Within PBEsol on HSE06 geometries, interstitial Mo in wurtzite GaN (space group P63mc) (charge +1, spin 1/2, about C3v symmetry, nucleus: Ga with 4 N at 1.93 to 1.95 Å, 3.78 Å from the atom with the most spin, mean of 3 alike) (remark: the sign means little, as η is near 1) is found to have a quadrupole coupling eQVzz/h of ⁶⁹Ga of 2.24 MHz.